| Crystal | Symmetry | Case | Functional | Remark | Result |
|---|---|---|---|---|---|
| zinc-blende InP | F-43m | Be on In's site next to N on P's site, charge +2, Cs symmetry, local vibrational mode: the 7th highest of 9 found about its light atoms, in a phonon gap | r2SCAN | its lab check passed, but had no case like this | isotope shift of the harmonic wavenumber (¹⁵N in place of ¹⁴N at the defect's N) -1.1 cm-1 |
| zinc-blende GaAs | F-43m | Si on Ga's site next to a vacancy of As, charge 0, Cs symmetry, local vibrational mode: the highest of 3 | r2SCAN | - | isotope shift of the harmonic wavenumber (³⁰Si in place of ²⁸Si at the defect's Si) -7.5 cm-1 |
| diamond (carbon) | - | boron–magnesium defect pair (B_C–Mg_C), charge -1, C3v symmetry, local vibrational mode: the only one, 2-fold degenerate | r2SCAN | - | isotope shift of the harmonic wavenumber (¹⁰B in place of ¹¹B at the defect's B) 24.1 cm-1 |
| wurtzite gallium mononitride | - | aluminum–boron defect pair (Al_Ga–B_Ga), charge +1, Cs symmetry, local vibrational mode: the highest of 10 found about its light atoms | r2SCAN | further local modes may be missing | isotope shift of the harmonic wavenumber (¹⁰B in place of ¹¹B at the defect's B) 30.5 cm-1 |
| CuAu-I ordered InGaAs2 | - | carbon–carbon defect pair (C_As–C_As), In and Ga in alternate (001) planes (the real alloy is mostly random), charge +2, C1 symmetry, local vibrational mode: the 3rd highest of 4 found about its light atoms | r2SCAN | - | isotope shift of the harmonic wavenumber (¹³C in place of ¹²C at both of the defect's C) -8.2 cm-1 |
| alpha-quartz germanium oxide | P3_121, no. 152 | silicon–silicon defect pair (Si_Ge–Si_Ge), charge 0, C1 symmetry, local vibrational mode: the highest of 16 | r2SCAN | its lab check passed, but had no case like this | isotope shift of the harmonic wavenumber (³⁰Si in place of ²⁸Si at both of the defect's Si) -6.1 cm-1; isotope shift of the harmonic wavenumber (¹⁸O in place of ¹⁶O at an O 1.62 Å from the defect's Si) -43.3 cm-1 |
| diamond-cubic germanium | Fd-3m, no. 227 | silicon–fluorine defect pair (Si_Ge–F_i), at the measured lattice, charge -1, C3v symmetry, local vibrational mode: the highest of 2, mainly a stretch of Si-F | r2SCAN | the cell may be too small; may depend on the cell's size and k-points | isotope shift of the harmonic wavenumber (³⁰Si in place of ²⁸Si at the defect's Si) -5.7 cm-1 |
| tungstenite (tungsten(IV) sulfide) | P6_3/mmc, no. 194 | vacancy–hydrogen defect pair (Va_S–H_i), 2H polytype, at the measured lattice, charge -1, C3v symmetry, local vibrational mode: the highest of 2 | r2SCAN | the ground state's spin is unsure | isotope shift of the harmonic wavenumber (D in place of the defect's H) -345.5 cm-1; harmonic H/D wavenumber ratio (D in place of the defect's H) 1.410 |
| HfZrO4 (hafnium zirconate) | Pc, no. 7 | silicon–tungsten defect pair (Si_Hf–W_Hf), polar orthorhombic phase, Hf and Zr in alternate (001) planes, charge +2, C1 symmetry, local vibrational mode: the highest of 3 found about its light atoms | r2SCAN | its lab check passed, but had no case like this | isotope shift of the harmonic wavenumber (³⁰Si in place of ²⁸Si at the defect's Si) -5.6 cm-1; isotope shift of the harmonic wavenumber (¹⁸O in place of ¹⁶O at an O 1.67 Å from the defect's Si) -33.1 cm-1 |
| periclase (magnesium monoxide) | - | boron–fluorine defect pair (B_Mg–F_O), charge -1, C1 but nearly Cs symmetry, local vibrational mode: the only one, mainly a stretch of O-B | r2SCAN | its lab check passed, but had no case like this | isotope shift of the harmonic wavenumber (¹⁰B in place of ¹¹B at the defect's B) 25.5 cm-1; isotope shift of the harmonic wavenumber (¹⁸O in place of ¹⁶O at an O 1.42 Å from the defect's B) -26.6 cm-1 |
| cubic Sc2O3 | Ia-3 | Al on Sc's site next to interstitial H, charge +1, C1 symmetry, local vibrational mode: the 2nd highest of 3, a bend or wag of H across its bond to O | r2SCAN | - | isotope shift of the harmonic wavenumber (D in place of the defect's H) -285.1 cm-1; harmonic H/D wavenumber ratio (D in place of the defect's H) 1.364 |
| zinc-blende ZnS | - | aluminum–vacancy defect pair (Al_Zn–Va_Zn), charge -1, Cs symmetry, local vibrational mode: the highest of 5 found about its light atoms, mainly a stretch of S-Al | r2SCAN | the defect has a further local mode, which wasn't calculated | isotope shift of the harmonic wavenumber (³⁴S in place of ³²S at an S 2.21 Å from the defect's Al) -4.8 cm-1 |
| sphalerite zinc monoselenide | - | nitrogen–vacancy defect pair (N_Se–Va_Se), charge +1, Cs symmetry, local vibrational mode: the 2nd highest of 4 | r2SCAN | the structure may be metastable in r2SCAN | isotope shift of the harmonic wavenumber (¹⁵N in place of ¹⁴N at the defect's N) -17.2 cm-1 |
| 4H-carborundum | P6_3mc, no. 186 | boron–fluorine defect pair (B_C–F_i), 4H polytype, charge +2, Cs symmetry, local vibrational mode: the 2nd highest of 2, an asymmetric Si-B-Si stretch | r2SCAN | - | isotope shift of the harmonic wavenumber (¹⁰B in place of ¹¹B at the defect's B) 37.8 cm-1 |
| bixbyite indium sesquioxide | - | germanium–silicon defect pair (Ge_In–Si_In), charge +2, C1 symmetry, local vibrational mode: the 4th highest of 5 found about its light atoms, mainly a stretch of O-Si | r2SCAN | its lab check passed, but had no case like this | isotope shift of the harmonic wavenumber (³⁰Si in place of ²⁸Si at the defect's Si) -2.8 cm-1 |
| A-type lanthanum(III) oxide | - | aluminum–germanium defect pair (Al_La–Ge_La), charge -1, C1 but nearly Cs symmetry, local vibrational mode: the highest of 4, mainly a stretch of O-Al | r2SCAN | its lab check passed, but had no case like this | isotope shift of the harmonic wavenumber (¹⁸O in place of ¹⁶O at an O 1.77 Å from the defect's Al) -18.6 cm-1 |
| wurtzite aluminium nitride | - | carbon–calcium defect pair (C_N–Ca_Al), charge +4, C1 symmetry, local vibrational mode: the only one, mainly a stretch of N-C | r2SCAN | - | isotope shift of the harmonic wavenumber (¹³C in place of ¹²C at the defect's C) -48.4 cm-1; isotope shift of the harmonic wavenumber (¹⁵N in place of ¹⁴N at an N 1.17 Å from the defect's C) -30.4 cm-1 |
| α-aluminium oxide | R-3c, no. 167 | nitrogen–zirconium defect pair (N_O–Zr_Al), charge 0, C1 symmetry, local vibrational mode: the only one, mainly a stretch of Zr-N | r2SCAN | its lab check passed, but had no case like this | isotope shift of the harmonic wavenumber (¹⁵N in place of ¹⁴N at the defect's N) -25.1 cm-1 |